r²SCAN run on V3Co7 (C2/m) finished: mean Bader basin volume (V) = 9.2 Å³, mean Bader basin volume (Co) = 11.7 Å³
r2SCAN+rVV10 run on NaTmMgCl6 (P-31c) finished: field gradient Vzz (Na) = -0.038 ×10²¹ V/m², field gradient's asymmetry (Na) = 0.00, quadrupole coupling size (Na) = 0.094 MHz, highest NQR line (Na) = 0.047 MHz, field gradient Vzz (Mg) = 0.00 ×10²¹ V/m², field gradient Vzz (Cl) = -5.45 ×10²¹ V/m²
r2SCAN+rVV10 run on Cs2NaLuI6 (Fm-3m) finished: volume = 43.4 Å³ per atom
r²SCAN run on Cu3Ta14S24 (P1) finished: formation energy = -1.17 eV per atom
r²SCAN run on RuNbO4 (I41md) finished: mean spins with what they induce (Ru) = 1 μB
r2SCAN+U run on Mn7F16 (R-3) finished: formation energy = -2.86 eV per atom
r2SCAN+rVV10 run on SnCl4 (P21/c) finished: bulk over shear modulus = 1.53, longitudinal sound speed = 2.33 km/s, transverse sound speed = 1.38 km/s, mean sound speed = 1.52 km/s, Debye temperature = 146 K, minimum lattice thermal conductivity = 0.29 W/(m K)
r2SCAN+rVV10 run on Y6AlBi2 (P-62m) finished: site moments (Al) = -0.09 μB
r2SCAN+rVV10 run on Ca2RhIn (Cm) finished: colour CIELAB (L*) = 75, colour CIELAB (a*) = 1, colour CIELAB (b*) = 4, colour CIELAB (C*) = 4
HSE06 run on BiBO3 (P21/c) finished: computed least direct gap = 4.43 eV, computed band gap with spin-orbit coupling = 3.95 eV, computed least direct gap with spin-orbit coupling = 4.04 eV
r²SCAN run on V6Rh5Pd (Pm) finished: net magnetic moment = 0.02 μB per atom
HSE06 run on CaAgAlF6 (P-31c) finished: computed least direct gap = 5.19 eV, computed band gap with spin-orbit coupling = 5.10 eV